First-principles data

SnAuNi (space group I4/mmm) by DFT-LDA => density of states within about 0.2 eV of the Fermi energy 0.655 states/eV per atom
TiNbS₃Te (space group P3m1) by DFT-LDA => density of states within about 0.2 eV of the Fermi energy 0.750 states/eV per atom
Cu3Au-type SnPt₃ by r2SCAN meta-GGA => density of states within about 0.2 eV of the Fermi energy 0.286 states/eV per atom, Fermi velocity averaged over the Fermi surface 3.201 10⁵ m/s
Ag₅MgSr (space group I-4m2) by AM05 => density of states within about 0.2 eV of the Fermi energy 0.392 states/eV per atom
V₂Hf₂CN₂ (space group Imm2) by r2SCAN+SOC => density of states within about 0.2 eV of the Fermi energy 0.535 states/eV per atom
AlBAsSb (space group Pmm2), +3% uniaxial strain parallel to [001] by rSCAN => density of states within about 0.2 eV of the Fermi energy 0.054 states/eV per atom
Ti3InC (space group Cmmm) by DFT-LDA => density of states within about 0.2 eV of the Fermi energy 0.543 states/eV per atom
FeCuP (space group P4/nmm) by HSE06 hybrid DFT => density of states within about 0.2 eV of the Fermi energy 0.238 states/eV per atom, shear modulus (VRH average) 71.52 GPa, polycrystalline Young's modulus (Hill) 188.6 GPa, elastic modulus C11 284.1 GPa, elastic modulus C12 109.2 GPa, elastic modulus C13 112.7 GPa
Zn₃GaCu₂ (space group P-4m2) by HSE06 hybrid DFT => density of states within about 0.2 eV of the Fermi energy 0.293 states/eV per atom
IrTi (space group P4/mmm) by optB88-vdW => density of states within about 0.2 eV of the Fermi energy 1.068 states/eV per atom, Fermi velocity averaged over the Fermi surface 4.036 10⁵ m/s, direction-averaged Drude plasma frequency 6.190 eV, in-plane Drude plasma frequency 5.803 eV, c-axis Drude plasma frequency 6.901 eV, direction-averaged ρλ 6.274 10⁻¹⁶ Ω m²
W₃N₂ (space group R-3c) by rSCAN => density of states within about 0.2 eV of the Fermi energy 0.458 states/eV per atom
In₂Ag₃Ni (space group Pm), in the AuAg₃In₂ lattice by r2SCAN meta-GGA => density of states within about 0.2 eV of the Fermi energy 0.362 states/eV per atom, direction-averaged Drude plasma frequency 5.409 eV, direction-averaged ρλ 13.51 10⁻¹⁶ Ω m²
Ru₂TiGe (space group Fm-3m), +1.8% shear deformation between [110] and [001] by DFT (PBEsol) => density of states within about 0.2 eV of the Fermi energy 0.046 states/eV per atom, strain energy Es 1.661 meV atom⁻¹, shear stress σs 2.165 GPa
Ru2ZnAl3 (space group Cmmm) by HSE06 hybrid DFT => density of states within about 0.2 eV of the Fermi energy 0.256 states/eV per atom
OsOBr2 (space group Immm), on the lattice of OsOCl2 by r2SCAN+rVV10 => density of states within about 0.2 eV of the Fermi energy 0.226 states/eV per atom, Fermi velocity averaged over the Fermi surface 7.939 10⁵ m/s
Rh₂FeTa (space group P4/mmm) by BEEF-vdW => density of states within about 0.2 eV of the Fermi energy 0.748 states/eV per atom, Fermi velocity averaged over the Fermi surface 3.622 10⁵ m/s, electron spin polarization in an energy window around EF -41.60 %, largest local magnetic moment (spin contribution) 2.525 μB
TiWAl (space group Cmcm) by r2SCAN meta-GGA => density of states within about 0.2 eV of the Fermi energy 0.638 states/eV per atom, direction-averaged Drude plasma frequency 4.226 eV, direction-averaged ρλ 12.67 10⁻¹⁶ Ω m²
GaAuZr₂ (space group Pmm2) by r2SCAN meta-GGA => density of states within about 0.2 eV of the Fermi energy 0.635 states/eV per atom, Fermi velocity averaged over the Fermi surface 3.515 10⁵ m/s, direction-averaged Drude plasma frequency 3.633 eV, direction-averaged ρλ 16.46 10⁻¹⁶ Ω m²
PtTi₃ (space group Pm-3n) by r2SCAN+SOC => density of states within about 0.2 eV of the Fermi energy 1.178 states/eV per atom
gallium monosulfide (space group P6₃/mmc) by PBEsol+D3(BJ) => density of states within about 0.2 eV of the Fermi energy 0.268 states/eV per atom, Fermi velocity averaged over the Fermi surface 8.717 10⁵ m/s, total energy with respect to the R3m structure 205.0 meV atom⁻¹
La3AuZn2 (space group P4/mmm) by DFT-LDA => density of states within about 0.2 eV of the Fermi energy 0.981 states/eV per atom
Fe₅Ni (space group P2/m) by HSE06 hybrid DFT => density of states within about 0.2 eV of the Fermi energy 0.378 states/eV per atom, electron spin polarization in an energy window around EF -46.23 %, largest local magnetic moment (spin contribution) 3.199 μB
Ni₂Ti (space group Fd-3m) by HSEsol => density of states within about 0.2 eV of the Fermi energy 0.541 states/eV per atom, shear modulus (VRH average) 85.17 GPa, polycrystalline Young's modulus (Hill) 226.2 GPa, elastic modulus C11 342.2 GPa, elastic modulus C12 157.8 GPa, elastic modulus C44 80.76 GPa
Ti2N (space group P-3m1) by r2SCAN meta-GGA => density of states within about 0.2 eV of the Fermi energy 0.956 states/eV per atom, Fermi velocity averaged over the Fermi surface 2.319 10⁵ m/s
Cu₄BaAs₂ (space group R-3m) by DFT-LDA => density of states within about 0.2 eV of the Fermi energy 0.297 states/eV per atom
Pb₃HgS₂Se₂ (space group Pmm2) by vdW-DF2 => density of states within about 0.2 eV of the Fermi energy 0.123 states/eV per atom
AlAgBa (space group P4/nmm) by PBEsol+D3(BJ) => density of states within about 0.2 eV of the Fermi energy 0.938 states/eV per atom
KSmSe2 (space group R-3m) by DFT-LDA => density of states within about 0.2 eV of the Fermi energy 3.099 states/eV per atom, Fermi velocity averaged over the Fermi surface 0.437 10⁵ m/s, electron spin polarization in an energy window around EF 99.98 %, largest local magnetic moment (spin contribution) 5.341 μB
TaNbC (space group Fmmm) by DFT (PBEsol) => density of states within about 0.2 eV of the Fermi energy 0.459 states/eV per atom, shear modulus (VRH average) 139.5 GPa, polycrystalline Young's modulus (Hill) 358.3 GPa, νH 0.284, longitudinal wave velocity of the polycrystalline aggregate 6.098 km s⁻¹, polycrystalline transverse sound velocity 3.348 km s⁻¹
TaGe2 (space group P4/nmm) by WC => density of states within about 0.2 eV of the Fermi energy 0.373 states/eV per atom
Sc3Ru2Si (space group P4/mmm) by optB88-vdW => density of states within about 0.2 eV of the Fermi energy 0.378 states/eV per atom
MoLaRa₂O₆ (space group Fm-3m), biaxial ε∥ = -1.5%, (001) plane by r2SCAN+SOC => density of states within about 0.2 eV of the Fermi energy 0.409 states/eV per atom, strain energy Es 6.951 meV atom⁻¹, ⟨σ∥⟩ (tension positive) -4.655 GPa